Simulation summary

compound; symmetry; system; theory; energy of formation [eV]
LaTeO₄F; C2/m; neutral missing Te atom, 28-atom cell, from the pure elements; DFT-PBEsol; 5.39